| formula | symmetry | functional | total magnetic moment per atom [Bohr magnetons per atom] |
|---|---|---|---|
| YCuOS | R-3m | r2SCAN | 0.0 |